Calculated properties

the reaction ScCp2* → Sc(cyclo[CCHCHCHCH])(Cp)* + H* on Al/Sc-terminated Al3Sc(111) | RPBE//rev-vdW-DF2 (remark: this method puts whole depositions too far uphill) | reaction energy relative to isolated adsorbed species, without coadsorbate interactions -0.29 eV
(100)-oriented copper with a clean surface, etch step XeF2(g) → F (on 2 Cu) + XeF (on 2 Cu) (XeF2 breaking its Xe-F bond), 1.01 nm² slab cell | rev-vdW-DF2//r²SCAN+rVV10 (remark: not checked against measurements) | ΔE from the separated reactants to the product -2.07 eV
the reaction Al(CH3CH(CH3)O)(C2H5)* → Al(CH3CH(CH3)O)* + C2H5* on Al-terminated Al3Ti(110) | RPBE//rev-vdW-DF2 (remark: this method puts whole depositions too far uphill) | reaction energy relative to isolated adsorbed species, without coadsorbate interactions 0.70 eV
the reaction Ru(Me-amd)2* → Ru(CH3NC(CH2)NCH3)(Me-amd)* + H* on Ru(10-11), Me-amd: N,N'-dimethylacetamidinate | RPBE//rev-vdW-DF2 (remark: this method puts whole depositions too far uphill) | reaction energy relative to isolated adsorbed species, without coadsorbate interactions -0.33 eV